First-principles data

aqueous [Hf(NH3)(OH)4(H2O)] complex, dist. oct., spin mult. 1 / B3LYP-D4/C-PCM with no outer waters / bond length from Hf to ammonia: 2.413 Å / shortest bond length from Hf to hydroxide: 2.020 Å / longest bond length from Hf to hydroxide: 2.046 Å / bond length from Hf to water: 2.357 Å